DFT results

We ran LAK on r2SCAN geometries on a Ga atom (bonded to 5 O; to 4 O without the defect; 3.35 Å from the defect) at an O vacancy (charge 0; the missing O was bonded to 3 Ga; nearest metals Ga at 1.2 Å, Ga at 1.9 Å, Ga at 2.5 Å, Ga at 3.3 Å and Ga at 3.4 Å) in amorphous Ga2O3 (remark: such values missed their lab check; a learned potential made the glass; includes a lasting rearrangement of the glass) and found that its NQCC C_Q for Ga-71 is 8.7 MHz.

We ran DFT (r2SCAN) on a Ga atom (bonded to 4 O at 1.81 to 1.86 Å) in amorphous InGaZnO4 of low density (5.24 g/cm³) (defect-free, quenched sample 4) (remark: such values missed their lab check; a learned potential made the glass) and found that its NQCC C_Q for Ga-71 is 16.0 MHz and its electric-field-gradient (EFG) asymmetry η is 0.41.

When a Ga atom (with a share of the trapped electrons; neighbours O at 1.88, 1.91 and 1.95 Å; nearest metal Ga at 2.56 Å; 1.7 Å from the defect) at an O vacancy (charge 0; the missing O was bonded to 1 In and 2 Ga; nearest metals Ga at 1.7 Å, Ga at 1.7 Å, In at 2.5 Å, In at 2.9 Å and Ga at 3.2 Å) in a-InGaO (In:Ga = 1:1) is calculated with HSE06 on r2SCAN geometries (remark: such values missed their lab check; a learned potential made the glass), the NQCC C_Q for Ga-71 is 19.6 MHz and the electric-field-gradient (EFG) asymmetry η is 0.75.

When a Ga atom (bonded to 4 O; 3.67 Å from the defect) at an O vacancy (charge +2; the missing O was bonded to 2 In and 2 Zn; nearest metals Zn at 2.4 Å, In at 2.4 Å, In at 2.4 Å, Zn at 2.9 Å and Zn at 3.4 Å) in a-In–Ga–Zn–O with cation ratio In:Ga:Zn = 1:1:4 is calculated with DFT (r2SCAN) (remark: such values missed their lab check; a learned potential made the glass), the NQCC C_Q for Ga-71 is 14.8 MHz and the electric-field-gradient (EFG) asymmetry η is 0.46.